Computed values

InGaP2(001) contacted by CuAl2; r2SCAN with HSE06 band edges (remark: this method failed its lab check); electron barrier: 0.64 eV; hole barrier: 1.09 eV
ZnO(0001) contacted by Co; r2SCAN with HSE06 band edges (remark: this method failed its lab check); electron barrier: 0.73 eV; hole barrier: 1.77 eV
SiGe(110) contacted by Ta3Au; r2SCAN with HSE06 band edges (remark: this method failed its lab check); electron barrier: 0.62 eV; hole barrier: 0.42 eV
GaP(110) contacted by LaTe; r2SCAN with HSE06 band edges (remark: this method failed its lab check); electron barrier: 1.14 eV; hole barrier: 1.09 eV
AlGaAs2(001) contacted by LaIr2; r2SCAN with HSE06 band edges (remark: this method failed its lab check); electron barrier: 0.64 eV; hole barrier: 1.10 eV
Sb in place of Ge at the interface of Y3Ge5(0001) on Ge(111), 1.2×10¹⁴ per cm²; DFT-HSE06 (remark: an idealized interface; the same calculation in r2SCAN failed its lab check); electron barrier: 0.10 eV; hole barrier: 0.65 eV
P4/nmm CuMnAs(100) on I-42d CuPN2(110); r2SCAN+rVV10 with HSE06 band edges (remark: this method failed a lab check: a barrier's change between two metals on one substrate); electron barrier: 2.11 eV; hole barrier: 1.18 eV
P63/mmc Ti2AlN(0001) on R-3c NaNO3(0001); r2SCAN+rVV10 with HSE06 band edges (remark: this method failed a lab check: a barrier's change between two metals on one substrate); electron barrier: 0.61 eV; hole barrier: 4.53 eV
Pt(111) on a TeO2(101) substrate; r2SCAN+rVV10 with HSE06 band edges; electron barrier: 2.14 eV
PtAl2 on Si(001); r2SCAN with HSE06 band edges (remark: this method failed its lab check); electron barrier: 0.65 eV; hole barrier: 0.47 eV
4H-SiC/a-Hf0.9Tm0.1O1.95 interface; r2SCAN with hybrid band edges (remark: a learned potential made the glass; this method failed a lab check: barrier for electrons; 4f levels left out); electron barrier: 0.715 eV
Fm-3m TiC(100) on Pnma BaCeO3(010); r2SCAN+rVV10 with HSE06 band edges (remark: this method failed a lab check: a barrier's change between two metals on one substrate); electron barrier: 1.34 eV; hole barrier: 2.56 eV
Ni_Pt substitutional defect at the interface between PtSi(110) and Si(111), 1.3×10¹⁴ atoms/cm²; DFT-r2SCAN (remark: an idealized interface; this method failed its lab check); electron barrier: 0.40 eV; hole barrier: 0.37 eV
α-Ga2O3(11-20) contacted by YB12; r2SCAN with HSE06 band edges (remark: this method failed its lab check); electron barrier: -0.57 eV; hole barrier: 5.19 eV
ZrSi2 on Si(001), with segregated P; r2SCAN with HSE06 band edges (remark: this method failed its lab check); electron barrier: 0.20 eV; hole barrier: 0.92 eV
6H-SiC(0001) contacted by GdB6; r2SCAN with HSE06 band edges (remark: this method failed its lab check; 4f levels left out); electron barrier: 0.17 eV; hole barrier: 2.74 eV